Computed values

We ran HSE06@PBE on rhombohedral BaPtF₆ (R3̄, no. 148) and found that its calculated minimum direct band gap is 4.801 eV.

When MgO (F-43m) is calculated with GW (G0W0 from PBEsol), the calculated minimum direct band gap is 5.791 eV. When MgO (Fm-3m) is measured, the band gap is 7.7 eV (approximate).

When monoclinic PtNiGeSi (Pm, no. 6) is calculated with r2SCAN meta-GGA, the electronic DOS in a window of about ±0.2 eV centered on the Fermi energy is 0.240 states/eV per atom.

When trigonal InGa₃TeSe₃ (P3m1, no. 156) ([11̄00]–[112̄0] shear strain: +1.2%) is calculated with MACE-MPA-0+D3(BJ) (machine-learned potential), the strain energy is 0.295 meV/atom and the τ_shear is 0.291 GPa.

We ran rSCAN on L12 AgPt3 (Pm-3m) (-4.5% uniaxial strain along [001]) and found that its electronic DOS in a window of about ±0.2 eV centered on the Fermi energy is 0.849 states/eV per atom and its mean carrier speed at the Fermi energy is 4.385 10⁵ m/s.

When Te3O4 (Pmmm) (at 4 GPa) is calculated with PBE+D3, the V/N is 21 Å³ per atom.

We ran revPBE on orthorhombic Li₄MoFe₃P₄ (Amm2, no. 38) (remark: doubtful: it includes the strain energy of another functional's geometry) and found that its E_f is -0.6 eV/atom.

When cubic LiPdGa₂ (Fm3̄m, no. 225) is calculated with DFT (PBE), the E_f is -0.5 eV/atom.

We ran DFT (PBE) on orthorhombic Pb₂ZrTiO₆ (Pmm2, no. 25) (relaxed from a Pmm2 structure) and found that its a-axis lattice constant is 4.034 Å, its cell length b is 7.986 Å, its calculated density is 7.519 g cm⁻³, its average nearest-neighbor distance is 2.044 Å and its shortest interatomic distance involving Pb is 2.488 Å.

When monoclinic In₂GaAl₂P₅ (Cm, no. 8) is calculated with DFT (PBE), the distance from aluminum to the closest atom in its first coordination shell is 2.371 Å and the longest Al bond length in the first coordination shell is 2.417 Å.

We ran SevenNet-l3i5 (machine-learned potential) on monoclinic HfTiMo₂Si₈ (Pm, no. 6) and found that its E_f is -0.5 eV/atom.

We ran DFT (PBEsol) on CuPt-ordered In2AsSb (R3m) and found that its a-axis lattice constant is 4.460 Å, its lattice constant c is 21.88 Å, its calculated density is 5.633 g cm⁻³, its average nearest-neighbor distance is 2.686 Å, its distance from antimony to the closest atom in its first coordination shell is 2.775 Å and its longest Sb bond length in the first coordination shell is 2.823 Å.

When tetragonal SrCaTi₂O₆ (I4̄2m, no. 121) ([100]–[001] shear strain: +1.5%) is calculated with MACE-MPA-0 (machine-learned potential), the strain energy is -1.712 meV/atom and the τ_shear is 1.173 GPa.

When rhombohedral Zn₂InGa₃O₈ (R3̄m, no. 166) is calculated with DFT (PBEsol), the V/N is 11 Å³ per atom.

When rock-salt TiN (Fm-3m) is calculated with r2SCAN meta-GGA, the electronic DOS in a window of about ±0.2 eV centered on the Fermi energy is 0.412 states/eV per atom and the mean carrier speed at the Fermi energy is 7.245 10⁵ m/s.

We ran WC on monoclinic ZrCu₃O₄ (P2/m, no. 10) (pressurized to 1.5 GPa) and found that its V/N is 12 Å³ per atom.